Simulation summary

We ran Boltzmann equation in r2SCAN on Cs2Cr3Te4 (space group C2/c) (temperature: 600) and found that its average frequency-normalised phonon linewidth at 600 K (Boltzmann transport, r2SCAN) is 7.34 %. When BaLa2Nb2WO12 (space group C2/c) (temperature: 600) is calculated with Boltzmann equation in r2SCAN, the average frequency-normalised phonon linewidth at 600 K (Boltzmann transport, r2SCAN) is 10.66 %.